Crystal  Symmetry  Case  Functional  Surface energy γ [J/m2]
Li8Al  I4/mmm  (110) surface  r2SCAN meta-GGA  0.5